Computed values

The (101) face of Sc3Ru2Al in P4/mmm (12.3 Å film) was studied in HSE06 (remark: doubtful: it includes the strain energy of another functional's geometry), where its γ_surf equals 2.09 J/m².
Within BLYP, the (001) face of CoPTe in P2_1/c (11.5 Å film) (remark: doubtful: it includes the strain energy of another functional's geometry) is found to have a γ_surf of 0.38 J/m².
The (110) surface of CsHSe in P21/m (10.8 Å film) was studied in r2SCAN, where its γ_surf equals 0.09 J/m².
The (001) face of SrCoGe2O6 in C2/c (10.5 Å film) was studied in rigid-ion Morse (force field), where its γ_surf equals 1.19 J/m².